## trigonal AgCu2 [P-3m1], (10-10)-oriented surface, film thickness 7.0 Å
PET-OMat-S (machine-learned potential) results
surface energy γ: 1.1 J/m2

## β-Bi2Pd, (100)-oriented surface, film thickness 8.4 Å
PET-OMat-S (machine-learned potential) results
surface energy γ: 0.4 J/m2

## antifluorite Ir2P, (111)-oriented surface, film thickness 16.1 Å
rev-vdW-DF2 results
remark: doubtful: it includes the strain energy of another functional's geometry
surface energy γ: 2.2 J/m2

## ilmenite-type MgSnO3, (0001)-oriented surface, film thickness 9.4 Å
rigid-ion Morse (force field) results
surface energy γ: 1.0 J/m2

## orthorhombic HfSnS4 [Imma], (110)-oriented surface, film thickness 10.2 Å
PET-MAD-S 1.6 (machine-learned potential) results
surface energy γ: 0.5 J/m2

## tetragonal ordered HfTa0.5Nb0.5C2 [P4/mmm], (110)-oriented surface, film thickness 9.1 Å
RPBE results
remark: doubtful: it includes the strain energy of another functional's geometry
surface energy γ: 1.4 J/m2

## BSbO4 [I41/amd], (110) surface, 4.4 Å film
r²SCAN results
surface energy γ: 1.3 J/m2

## orthorhombic CsCNS [Pnma], (100)-oriented surface, film thickness 12.3 Å
DFT-LDA results
remark: doubtful: it includes the strain energy of another functional's geometry
surface energy γ: 0.2 J/m2

## tetragonal RhCoAl2 [P4/mmm], (110)-oriented surface, film thickness 8.3 Å
PET-OMat-S (machine-learned potential) results
surface energy γ: 1.9 J/m2

## rhombohedral RuMo [R-3m], (11-20)-oriented surface, film thickness 8.3 Å
GGA-PBE results
surface energy γ: 2.5 J/m2

## tetragonal PbMgO2 [P4/nmm], (100)-oriented surface, film thickness 9.6 Å
GGA-PBE results
surface energy γ: 0.5 J/m2

## hexagonal RbLi4La [P6/mmm], (11-20)-oriented surface, film thickness 7.8 Å
GGA-PBEsol results
surface energy γ: 0.3 J/m2